Computed values

compound	case	functional	remark	result
amorphous InGaZnO4 with 6.9 OH groups/nm²	O atom (bonded to O and Ga of the surface) of adsorbed atomic O, surface coverage 0.86 nm⁻²	r²SCAN ΔSCF on r²SCAN+rVV10 geometries	not checked against measurements; one small patch, and a learned potential made the glass; the surface is metastable, as it has a lower form; a bond of the surface opens	initial-state part of the O 1s shift (relative to O bonded to 2 H in gaseous H2O) 0.15 eV
dehydrated a-SiO2 (strained, exposed Si sites, 1.4 free OH nm⁻²)	surface O atom (bonded to H and Si; donating an H bond to O; 2.5 Å below the adsorbate-free surface's top heavy atom) beside reacted CF3COOH (split into C2F3O2 (on Si) and H (on O)), surface coverage 0.69 nm⁻²	r²SCAN+rVV10	one small patch, and a learned potential made the glass; the surface is metastable, as it has a lower form; other products may be lower	bond length O-H 0.97 Å; bond length O-Si 1.61 Å; hydrogen-bond length from H to its acceptor (donated to O) 1.71 Å